DFT results

S at the Σ17 (410)[001] symmetric tilt grain boundary in fcc Cu, 1.26 at/nm² of solute | RPBE (remark: the same calculation in r2SCAN missed its lab check) | segregation energy from its most stable site in bulk Cu (negative if bound) (most stable site): -0.86 eV